{"compound": "SiHCl3/α-cristobalite SiO2(101) with 4.9 Si–CH3 nm⁻²", "system": "molecular adsorption, coverage 0.61 nm⁻²", "method": "RPBE-D3//r2SCAN+rVV10", "remark": "not checked against measurements", "adsorption energy E_ads (negative = exothermic) [eV]": -0.36}
{"compound": "TiN (titanium nitride)", "system": "titanium-vacancy-assisted migration of titanium-site rhenium, path: the lowest for long-range travel", "method": "RPBE", "remark": "not checked against measurements", "migration barrier [eV]": 3.73}
{"compound": "GaN (gallium nitride)", "system": "Si_Ga-V_N complex, net magnetization 0 μB (q = +2), 1 μB (q = +1)", "method": "r2SCAN + one-dimensional multiphonon theory with HSE06 coupling", "remark": "the pair isn't bound at some charges; from an extrapolated curve; such values missed their lab check badly, and real capture can be far faster", "direct nonradiative multiphonon electron capture cross section at T = 300 K, initial charge state +2 [cm²]": 4.8e-14}
{"compound": "splitting of surface-bound MoNF4 into surface-bound MoNF3 and one fluorine adatom on the (001) face of beta-Mo2N terminated by molybdenum and nitrogen", "method": "r2SCAN+rVV10//rev-vdW-DF2", "remark": "this method puts whole depositions too far uphill", "reaction energy with each species adsorbed separately [eV]": -0.60}
{"compound": "Si-doped orthorhombic Pbcn HfO2 with 6.25% of cation sites doped", "system": "on a (001) polar-phase template at -3% epitaxial strain, in its own energetically favored orientation, one Hf30Si2O64 quasirandom configuration", "method": "DFT-PBEsol", "remark": "not checked against measurements", "smallest of the three pseudocubic lattice parameters [angstrom]": 4.838, "intermediate pseudo-cubic cell parameter [angstrom]": 5.107, "long-axis lattice parameter of the pseudocubic cell [angstrom]": 5.672}
{"compound": "In-Zn-O in the amorphous phase (In:Zn at. ratio 1:5)", "system": "O atom (neighbours Zn at 1.86 Å (which has 3 O), Zn at 1.89 Å (3 O), Zn at 1.94 Å (5 O); 2.99 Å from the defect) at interstitial H (charge -1; as H on metal; nearest metals Zn at 1.6 Å, Zn at 1.9 Å, Zn at 2.4 Å, Zn at 2.4 Å and Zn at 2.9 Å)", "method": "LAK ΔSCF on r2SCAN geometries", "remark": "not checked against measurements; a learned potential made the glass; usually not the lowest form at this charge; without the cell's charged background, about 0.2 eV higher per unit of positive charge", "E_B(O 1s) − ⟨E_B(O 1s, defect-free film)⟩ [eV]": -0.36}
{"compound": "e + Mo(C6H6)(CO)3 → CO + Mo(C6H6)(CO)2+ + 2e (dissociative ionization, gas phase)", "method": "r2SCAN-D4//ωB97X-D3(BJ)", "remark": "not checked against measurements", "thermodynamic threshold (T = 0 K) [eV]": 9.43}
{"compound": "a free-standing (110) film of 8 cation layers cut from monoclinic (P21/c) ZrO2", "system": "with 3 × (O replaced by 2 F) on each face per 39 Å² cell", "method": "one-shot HSE06 on r2SCAN+rVV10 orbitals and geometries", "remark": "not checked against measurements; the k-mesh can miss a band edge", "electron affinity (EA) based on the bulk conduction band edge, averaged over the top and bottom surfaces [eV]": 5.14}
{"compound": "CH3C(NH)NH2 adsorbed on CoAl(110) exposing both Al and Co atoms", "method": "detailed balance with unit sticking on optB88-vdW//rev-vdW-DF2", "remark": "the same calculation in rev-vdW-DF2 missed its lab check on binding energies", "log₁₀ of the desorption rate coefficient in s⁻¹ at 200 °C": 1.7, "log₁₀ of the desorption rate coefficient in s⁻¹ at 300 °C": 4.8, "log₁₀ of the desorption rate coefficient in s⁻¹ at 400 °C": 6.9}
{"compound": "beta-silicon carbide", "system": "Ir_Si, atoms exchanged with reservoirs of the pure elements", "method": "DFT-HSE06", "remark": "a hybrid suits this metal reservoir poorly; not checked against measurements", "formation energy with the Fermi level at midgap [eV]": 3.92, "stable charge state q at midgap E_F [e]": 1, "formation energy at the VBM for charge state +1 [eV]": 2.81, "formation energy at the VBM for charge state 0 [eV]": 4.67}
{"compound": "amorphous InGaZnO4 with 6.9 OH per nm²", "system": "Cl atom (bonded to Mo, and to Ga of the surface; accepting an H bond from O) of intact adsorbed MoO2Cl2, coverage 0.86 per nm²", "method": "r2SCAN+rVV10", "remark": "one small patch, and a learned potential made the glass; the surface is metastable, as it has a lower form; partly dissociated, with a bond stretched by over 18%; at best metastable, as a reacted form is lower; a bond of the surface opens", "Cl–Mo bond length [angstrom]": 2.81, "Cl–Ga bond length to the surface [angstrom]": 2.34, "H···acceptor distance of the hydrogen bond accepted from O [angstrom]": 2.28, "z coordinate relative to the highest non-hydrogen atom of the slab without adsorbate [angstrom]": -0.2}
{"compound": "an isolated pair of neutral Y and Ag atoms", "system": "lowest electronic state found, relative to the separate atoms", "method": "scalar-relativistic LDA", "remark": "not checked against measurements", "pair potential V(r) at r = 0.7 Å [eV]": 904.9, "pair potential V(r) at r = 0.8 Å [eV]": 540.5, "pair potential V(r) at r = 0.9 Å [eV]": 323.3, "pair potential V(r) at r = 1 Å [eV]": 197.9, "pair potential V(r) at r = 1.1 Å [eV]": 124.1, "pair potential V(r) at r = 1.2 Å [eV]": 79.16}